{"formula": "Rh(MeCp) adsorbed on Rh(211) precovered with 5.6 O per nm²", "case": "1.07 nm² cell", "xc": "optB88-vdW//rev-vdW-DF2", "remark": "the same calculation in rev-vdW-DF2 missed its lab check on clean surfaces; an adsorbate's ring lies on the surface, and has nearly left its metal; the search may have missed a lower arrangement of the layer; it binds differently on the clean surface", "change in adsorption energy from the clean surface (positive if weaker) [eV]": 0.48}
{"formula": "zinc-blende InSb", "sg": "F-43m", "case": "Sr on In's site", "xc": "r2SCAN+rVV10 with HSE06 band edges", "remark": "an unsure finite-size correction; not converged with the cell's size; spin-orbit coupling matters here, and is left out; a charge may not be stable; this method missed its lab check", "transition level above valence band (+1/-1) [eV]": 0.07, "transition level below conduction band (+1/-1) [eV]": 0.29}
{"formula": "aluminum nitride (AlN)", "case": "S-for-N substitution next to an Al vacancy, charge -1, spin 1/2, about C1 symmetry, nucleus: Al with 3 N at 1.86 to 1.88 Å and 1 S at 2.23 Å, 5.16 Å from the atom with the most spin", "xc": "PBEsol on HSE06 geometries", "remark": "rough, as it's sensitive to the k-mesh; the isotropic part lacks core polarization", "isotropic ²⁷Al hyperfine coupling a [MHz]": 3.56, "axial ²⁷Al hyperfine coupling b (A∥ = a + 2b) [MHz]": 1.93}
{"formula": "SiH3(NMe2) adsorbed on fluorinated wurtzite ZnO(0001), with 5.6 bridging F per nm²", "case": "coverage 0.92 per nm², intact", "xc": "r2SCAN+rVV10", "remark": "not checked against measurements; the slab has an unscreened polarization field; a bond of the surface opens", "adsorption energy (negative if bound) [eV]": -1.76}
{"formula": "titanium monosilicide (TiSi)", "sg": "Pnma", "xc": "PBEsol on r2SCAN geometries", "formation energy [eV/atom]": -0.85, "lab value": "TiSi (orthorhombic, Pnma): formation enthalpy -39.2 kcal/mol, or -0.85 eV/atom"}
{"formula": "MoP", "sg": "P-6m2", "case": "Sc on Mo's site", "xc": "r2SCAN", "Bader charge of Sc [e]": 1.51, "magnetic moment of Sc [μB]": 0, "relaxation volume [Å³]": 6.3, "shortest Sc-P distance [Å]": 2.53, "shortest Sc-Mo distance [Å]": 3.18}
{"formula": "Co2(CO)8/CH3CH(CH3)OH thermal ALD process for Co on Co(0001)", "case": "doses: 10 Pa for 2 s then 100 Pa for 10 s, with 5 s purges", "xc": "a mean-field microkinetic model on optB88-vdW//rev-vdW-DF2 (worse than guessing on published processes)", "remark": "this model missed its lab check; the model has no sink for the precursor's carbon, so any that stays limits growth; saturation is unsure, as dense layers rebuild the surface; unlimited, CVD-like growth from an endless supply of gas, with solid C favoured", "net Co growth per cycle (100 °C) [atoms/nm²]": 90, "net Co growth per cycle (200 °C) [atoms/nm²]": 36000, "net Co growth per cycle (300 °C) [atoms/nm²]": 170000, "net Co growth per cycle (400 °C) [atoms/nm²]": 160000}
{"formula": "beta-silicon nitride", "sg": "P6_3/m", "case": "C-for-N substitution, N(2c, C₃ axis) site, charge +1, C displaced off the lattice site, without free-carrier scattering, 1e20 cm⁻³ defects, averaged over directions", "xc": "PBEsol (partly with r2SCAN force constants) + T-matrix and Boltzmann transport", "remark": "the same calculation in r2SCAN missed its lab check on dopants that give free carriers; the defect's scattering is probably a little low; this method makes the pure crystal's conductivity far too high", "added thermal resistivity at 300 K [m K/kW]": 2.8}
{"formula": "monoclinic ZrO2", "sg": "P21/c", "case": "Ge on Zr's site next to La on Zr's site, charge 0, spin 1/2, about C1 symmetry, nucleus: O with 3 Zr at 2.05 to 2.17 Å, 2.7 Å from the atom with the most spin", "xc": "r2SCAN on HSE06 geometries", "remark": "a lower, rearranged state exists; in a test radical the isotropic part was over 25% off the all-electron value", "isotropic ¹⁷O hyperfine coupling a [MHz]": -4.23, "axial ¹⁷O hyperfine coupling b (A∥ = a + 2b) [MHz]": -4.01}
{"formula": "amorphous SiO2 of ordinary density, built by bond switching", "case": "one NO molecule, at one cell's bottleneck, centred 2.48 Å from the nearest atom of the undisturbed glass, closest contact O to O 2.63 Å, at the transition state", "xc": "r2SCAN+rVV10", "remark": "the glass is a bond-switching model; the search can miss sites where the gas takes an electron or reacts", "Bader charge of the molecule [e]": -0.01, "share of the free molecule's spin that stays on it": 0.97, "bond length in the molecule [Å]": 1.164, "largest displacement of an atom of the glass [Å]": 0.16, "strain energy of the glass [eV]": 0.08}
{"formula": "Y-doped layered hexagonal AlN (33.3% of cation sites, layers held flat)", "case": "in-plane lattice fixed to that of wurtzite (0001) at -3% biaxial strain, one Al32Y16N48 special quasirandom structure", "xc": "r2SCAN+rVV10", "remark": "not checked against measurements", "energy relative to the wurtzite film [meV per formula unit]": 478.4}
{"formula": "isolated Ir atom dissolved in low-density a-SiO2", "case": "q = +1 e, Fermi level in mid-gap, arithmetic mean over the global-minimum sites of the cells", "xc": "HSE06 on r2SCAN geometries", "remark": "not checked against measurements; the glass is a bond-switching model", "solution energy (against a free Ir atom) [eV]": -1.14}
{"formula": "inward diffusion of O at the Al/Ru-terminated RuAl(110) surface", "case": "1.3 O atoms/nm², from its most stable site on the surface to that up to 2.15 Å deep", "xc": "rev-vdW-DF2 + harmonic transition-state theory", "remark": "not checked against measurements", "log10 of the rate constant in s⁻¹ (200 °C)": -8.8, "log10 of the rate constant in s⁻¹ (300 °C)": -5.0, "log10 of the rate constant in s⁻¹ (400 °C)": -2.3}
{"formula": "dititanium nitride (Ti2N)", "sg": "P4_2/mnm", "case": "Pd diffusion by exchange with a vacancy, substitutional on the Ti site, paired with V_Ti", "xc": "optB86b-vdW on r2SCAN geometries", "remark": "the same calculation in r2SCAN missed its lab check", "activation energy of diffusion at a fixed vacancy concentration [eV]": 1.67}
{"formula": "gas-phase dissociation MgCpCl⁻ → MgCp + Cl⁻", "xc": "ωB97M-V//ωB97X-D3(BJ)", "remark": "not checked against measurements", "dissociation energy at 0 K [eV]": 1.60}
{"formula": "hafnium orthosilicate (HfSiO4)", "sg": "I4_1/amd", "case": "diffusion of interstitial Pt, path: the lowest for long-range travel along one line, charge +2", "xc": "HSE06", "remark": "not checked against measurements", "lowest principal value of the saddle's elastic dipole less the ground state's orientation average (positive if it expands the crystal) [eV]": -3.1, "middle principal value of the saddle's elastic dipole less the ground state's orientation average (positive if it expands the crystal) [eV]": 0.6, "highest principal value of the saddle's elastic dipole less the ground state's orientation average (positive if it expands the crystal) [eV]": 2.9}